DFT results

We ran DFT-r2SCAN on Zr6As2O (space group C2/m, no. 12) and found that its O quadrupolar coupling magnitude is 1.28 MHz and its highest zero-field quadrupole resonance frequency of the O nuclei is 0.370 MHz.

We ran r2SCAN+rVV10 on C10H6Cd2O10 (space group C2/c, no. 15) and found that its electron occupation of the 2p subshell per oxygen atom is 4.8 and its centroid of the occupied O 2p PDOS (E_VBM = 0) is -3.36 eV.

When TlIn2PuI6 (space group R3, no. 146) is calculated with r2SCAN+U, the electron occupation of the 6s subshell per thallium atom is 2.0, the centroid of the occupied Tl 6s PDOS (E_VBM = 0) is -4.61 eV, the electron occupation of the 6p subshell per thallium atom is 0.9, the electron occupation of the 5s subshell per indium atom is 2.0, the centroid of the occupied In 5s PDOS (E_VBM = 0) is -2.73 eV and the electron occupation of the 5p subshell per indium atom is 0.9.

When Sr3Ga3Al8 (space group Immm, no. 71) is calculated with DFT-r2SCAN, the intraband plasma frequency is 4.60 eV, the RMS Fermi velocity is 7.14 ×10⁵ m/s, the ρ0λ product is 17.8 ×10⁻¹⁶ Ω m², the smallest principal plasma frequency is 4.26 eV, the ħω_p (max) is 4.90 eV and the resistivity–mean free path product along the best axis is 16.5 ×10⁻¹⁶ Ω m².

When YMg2Pd (space group Cmcm) is calculated with DFT-r2SCAN, the cell volume per atom is 22.0 A^3/atom.

We ran DFT-r2SCAN on Pd6CuZn5 (space group Cmmm) and found that its cell volume per atom is 13.8 A^3/atom.

We ran DFT-r2SCAN on LaCu2Al (space group P63/mmc, no. 194) and found that its electric field gradient Vzz at La is -10.3 ×10²¹ V/m², its ηQ(La) is 0.00, its La quadrupolar coupling magnitude is 51.5 MHz, its highest zero-field quadrupole resonance frequency of the La nuclei is 11.0 MHz, its electric field gradient Vzz at Cu is 6.70 ×10²¹ V/m² and its ηQ(Cu) is 0.00.

When NaAlB14 (space group Imma, no. 74) is calculated with r2SCAN with spin–orbit coupling, the spin splitting of the valence band is 0.00 meV, the k-linear spin-splitting coefficient of the valence band is 0.00 eV Å, the conduction-band spin splitting Δc is 0.00 meV and the conduction-band spin-splitting coefficient α is 0.00 eV Å.

When MnTe2S6 (space group C2/m, no. 12) is calculated with r2SCAN+rVV10 shifted to the HSE06 gap, the n(0) is 4.14, the electronic contribution to the dielectric constant is 17.2, the optical constant n at 589 nm is 3.73, the static electronic birefringence is 1.201, the Δn(589 nm) is 0.714 and the photon energy hν at the 1 per micron onset of direct absorption is 0.56 eV.

We ran DFT-r2SCAN on gadolinium-155 Mössbauer spectra of FrGd2F7 (space group Cmmm, no. 65) and found that its δ(Gd) relative to the SmPd3 source is 0.59 mm/s, its quadrupolar coupling constant at the Gd nucleus is 3.03 mm/s, its electric field gradient Vzz at Gd is 6.89 ×10²¹ V/m² and its ηQ(Gd) is 0.74.

We ran DFT-HSE06 on TiBr2 (space group P63mc, no. 186) and found that its max. abs. magnetic moment per Ti atom (within atomic spheres) is 1.60 μ_B.

We ran DFT-HSE06 on CuMnSeS (space group R3m, no. 160) and found that its computed bandgap is 0.00 eV.

When BiAlO4 (space group Cmmm, no. 65) is calculated with DFT-HSE06, the computed smallest direct band-gap energy Eg,dir is 1.46 eV, the computed E_gap with SO coupling is 1.52 eV and the computed smallest direct gap including spin–orbit coupling (SOC) is 1.52 eV.

When IrBrCl2 (space group C2/m, no. 12) is calculated with r2SCAN+rVV10, the electron occupation of the 5d subshell per iridium atom is 7.5, the centroid of the occupied Ir 5d PDOS (E_VBM = 0) is -2.51 eV, the electron occupation of the 4p subshell per bromine atom is 5.2, the centroid of the occupied Br 4p PDOS (E_VBM = 0) is -3.39 eV, the electron occupation of the 3p subshell per chlorine atom is 5.3 and the centroid of the occupied Cl 3p PDOS (E_VBM = 0) is -4.03 eV.

Experiment gives ZnAl2S4 (layered hexagonal) a band gap of 4.36 eV. We ran DFT-r2SCAN on ZnAl2S4 (space group I-4, no. 82) and found that its band gap Eg neglecting spin-orbit coupling (r2SCAN) is 3.67 eV.

We ran DFT-r2SCAN on Y2MnCu3Ga4 (space group P-4m2) (remark: metallic, and in good metals electrons carry most of the heat) and found that its B/G is 2.17, its longitudinal elastic wave velocity (vl) is 4.82 km/s, its transverse elastic wave velocity vt is 2.57 km/s, its average elastic wave velocity vm is 2.88 km/s, its θ_Debye is 332 K and its minimum lattice thermal conductivity is 0.83 W/(m K).

We ran DFT-r2SCAN on Sc3MnGa3Ge2 (space group P-62m) and found that its electron occupation of the 3d subshell per scandium atom is 1.9, its scandium 3d band centre (filled states only, Fermi level at zero) is -2.20 eV, its electron occupation of the 3d subshell per manganese atom is 5.8, its manganese 3d band centre (filled states only, Fermi level at zero) is -2.61 eV, its electron occupation of the 4s subshell per gallium atom is 1.1 and its gallium 4s band centre (filled states only, Fermi level at zero) is -7.09 eV.

We ran r2SCAN+rVV10 on CsNaTcBr6 (space group P-31c, no. 163) and found that its electron occupation of the 5p subshell per cesium atom is 6.0, its centroid of the occupied Cs 5p PDOS (E_VBM = 0) is -6.83 eV, its electron occupation of the 4d subshell per technetium atom is 5.3, its centroid of the occupied Tc 4d PDOS (E_VBM = 0) is -2.56 eV, its electron occupation of the 4p subshell per bromine atom is 5.4 and its centroid of the occupied Br 4p PDOS (E_VBM = 0) is -1.43 eV.

We ran DFT-r2SCAN on KGd2NbO6 (space group C2/m, no. 12) and found that its hole effective mass along the b axis is 1.3 m_e and its hole effective mass at 3° from the a axis is 3.0 m_e.

We ran DFT-r2SCAN on Ca4PtBi (space group C2/c) and found that its intraband plasma frequency is 2.29 eV, its RMS Fermi velocity is 3.27 ×10⁵ m/s, its ρ0λ product is 33.3 ×10⁻¹⁶ Ω m², its smallest principal plasma frequency is 1.93 eV, its ħω_p (max) is 2.63 eV and its resistivity–mean free path product along the best axis is 28.6 ×10⁻¹⁶ Ω m².

We ran r2SCAN+U shifted to the HSE06 gap on Ca2TiVO6 (space group C2/m) and found that its computed onset–gap separation (E_onset − E_gap) is 0.24 eV, its photon energy hν at the 10 per micron onset of direct absorption is 3.93 eV, its direct absorption coefficient at 589 nm is 0.00 per μm and its ideal solar conversion efficiency of a 0.5 micron thick PV cell without phonon-assisted absorption is 10.3 %.

When Zr4AuC2S (space group P-6m2, no. 187) is calculated with DFT-r2SCAN, the heat of formation is -1.15 eV per atom.

When Sc4Ga2Al5 (space group P2/m, no. 10) is calculated with DFT-r2SCAN, the L* is 78, the CIELAB a* is 0.00, the colour coordinate b* is -1 and the colour coordinate C* (CIELAB) is 1.

When Rh5Ga2As (space group Pbam) is calculated with DFT-r2SCAN, the (ρλ)_max (worst transport axis) is 22.1 ×10⁻¹⁶ Ω m².